formula & space group & functional & (ρλ)_max (worst transport axis) [×10⁻¹⁶ Ω m²] \\
\hline
RuSbTe & Pmn21 & r2SCAN & 33.3 \\